compound	space group	system	method	remark	result
CoSe	R-3m, rhombohedral	-	rMS-RPBEl	-	density of states within about 0.2 eV of the Fermi energy 0.921 states/eV per atom; average Fermi velocity 3.199 10⁵ m/s
Mn5Co	P-62m, hexagonal	(10-10)-oriented surface, 3.7 Å thick film	PBEsol+SOC	doubtful	density of states within about 0.2 eV of the Fermi energy 1.467 states/eV per atom; max. atomic spin moment m_s 1.931 μ_B; maximum absolute local orbital moment 0.014 μ_B
MgGa2	I4/mmm, tetragonal	(110)-oriented surface, 8.6 Å thick film	GAM	-	density of states within about 0.2 eV of the Fermi energy 0.460 states/eV per atom
HfMoGe	Pnma	(001) surface, 12.4 Å film	GGA-PBEsol	-	density of states within about 0.2 eV of the Fermi energy 0.518 states/eV per atom
Sc2Sb	-	(101) film, about 7 Å thick, with Y for the outermost Sc	v2-sregTM	-	density of states within about 0.2 eV of the Fermi energy 1.625 states/eV per atom
LaAg2Zn2	I4/mmm	(100) surface, 8.5 Å film	v2-sregTM	doubtful	density of states within about 0.2 eV of the Fermi energy 0.625 states/eV per atom
Mg4Sn3	Immm, orthorhombic	-	vdW-DF2	-	density of states within about 0.2 eV of the Fermi energy 0.386 states/eV per atom
La4PdAg3	P4/mmm, tetragonal	-	AM05	-	density of states within about 0.2 eV of the Fermi energy 1.154 states/eV per atom
Y2HfN3	I4/mmm	(110) surface, 9.5 Å film	r²SCAN+SOC	-	density of states within about 0.2 eV of the Fermi energy 0.193 states/eV per atom
β-Nb2C	-	-	vdW-DF3-opt1	-	density of states within about 0.2 eV of the Fermi energy 0.482 states/eV per atom
ZrNiSi	P63mc, hexagonal	(11-20)-oriented surface, 6.0 Å thick film	LDA	doubtful: the cells may differ in a second way, such as a distortion that only some of them made, so their differences needn't come from the stated change	density of states within about 0.2 eV of the Fermi energy 0.936 states/eV per atom
La3RuIn	-	(10-10) film, about 13 Å thick (on the ordered crystal's own axes)	HSE	-	density of states within about 0.2 eV of the Fermi energy 0.520 states/eV per atom
HfTiSi	P4/nmm, tetragonal	(101)-oriented surface, 9.9 Å thick film	r²SCAN	-	density of states within about 0.2 eV of the Fermi energy 1.067 states/eV per atom
Ba2Ca3Ag2	C2/m, monoclinic	(110)-oriented surface, 4.2 Å thick film	HSE	-	density of states within about 0.2 eV of the Fermi energy 0.732 states/eV per atom
Fe2Co5Ge	Pbam, orthorhombic	(100)-oriented surface, 4.9 Å thick film	GGA-PBEsol	-	density of states within about 0.2 eV of the Fermi energy 1.115 states/eV per atom; spin polarization ratio near the Fermi energy -41.13 %; max. atomic spin moment m_s 2.909 μ_B
Pd2AuSn4	R-3m	(10-11) surface, 3.7 Å film	vdW-DF-cx	-	density of states within about 0.2 eV of the Fermi energy 0.709 states/eV per atom
LaIrAl3	-	film, in (100) orientation,, t ≈ 9 Å, outermost Al atoms replaced with In	rev-vdW-DF2	doubtful	density of states within about 0.2 eV of the Fermi energy 0.708 states/eV per atom
Sc6Sb5Se	C2/m, monoclinic	(010)-oriented surface, 12.2 Å thick film	r²SCAN	-	density of states within about 0.2 eV of the Fermi energy 0.392 states/eV per atom
Hf2IrPd	C2/m, monoclinic	-	GGA-PBEsol	-	density of states within about 0.2 eV of the Fermi energy 0.662 states/eV per atom
RhIn2	P-62m	(10-10) surface, 6.4 Å film	HISS	doubtful	density of states within about 0.2 eV of the Fermi energy 0.529 states/eV per atom
BaY2Ag3	P4/mmm, tetragonal	-	GGA-PBEsol	-	density of states within about 0.2 eV of the Fermi energy 0.711 states/eV per atom
Au4InGa2	R-3m, rhombohedral	-	GGA-PBEsol	-	density of states within about 0.2 eV of the Fermi energy 0.367 states/eV per atom
Hf2C	R-3m	-	LDA	-	density of states within about 0.2 eV of the Fermi energy 0.569 states/eV per atom; average Fermi velocity 3.853 10⁵ m/s
Zr2WVC4	-	film, in (11-20) orientation,, t ≈ 8 Å, outermost Zr atoms replaced with Nb	GGA-PBEsol	doubtful: the cells may differ in a second way, such as a distortion that only some of them made, so their differences needn't come from the stated change	density of states within about 0.2 eV of the Fermi energy 0.528 states/eV per atom
Nb2WMo	P4/mmm, tetragonal	(110)-oriented surface, 4.5 Å thick film	BEEF-vdW	doubtful	density of states within about 0.2 eV of the Fermi energy 1.548 states/eV per atom
Ni5CuAl4	P4/mmm, tetragonal	-	GGA-PBEsol	doubtful	density of states within about 0.2 eV of the Fermi energy 0.493 states/eV per atom
Mg4SnSb	P4/mmm	(101) surface, 11.8 Å film	r²SCAN	doubtful	density of states within about 0.2 eV of the Fermi energy 0.482 states/eV per atom
NiB	I41/amd, tetragonal	(110)-oriented surface, 6.2 Å thick film	r²SCAN+rVV10	-	density of states within about 0.2 eV of the Fermi energy 0.428 states/eV per atom
B2 LuCd	-	(110)-oriented surface, 12.8 Å thick film	rev-vdW-DF2	-	density of states within about 0.2 eV of the Fermi energy 0.950 states/eV per atom
CoPd2	I4/mmm, tetragonal	(001)-oriented surface, 11.1 Å thick film	GGA-PBEsol	-	density of states within about 0.2 eV of the Fermi energy 1.041 states/eV per atom; spin polarization ratio near the Fermi energy -65.77 %; max. atomic spin moment m_s 2.055 μ_B
SrAuBi	P-6m2, hexagonal	-	HLE17	-	density of states within about 0.2 eV of the Fermi energy 0.138 states/eV per atom
MgZrPdCu	F-43m	-	optB88-vdW	-	density of states within about 0.2 eV of the Fermi energy 0.821 states/eV per atom; average Fermi velocity 3.819 10⁵ m/s